Calculated properties

hydroxylated hexagonal La2O3(0001), with 10.0 OH per nm², tricarbonyl(2,3-dimethylbutadiene)ruthenium adsorbed, 1.20 nm² cell by optB88-vdW//r2SCAN+rVV10 (remark: not checked against measurements; the slab has a lower form; the surface has many forms, and lower ones may exist) -> adsorption energy for molecular (undissociated) adsorption, negative if favourable -0.90 eV
bare Cu(110), MoO2Cl2 adsorbed on a full inhibitor layer of (dimethylamino)trimethylsilane (bound by SiMe3(NMe2) → SiC5H14N* + ½ H2; 1.9 per nm²), less one molecule per cell,, 1.08 nm² cell by optB88-vdW//r2SCAN+rVV10 (remark: not checked against measurements) -> adsorption energy for molecular (undissociated) adsorption, negative if favourable -2.01 eV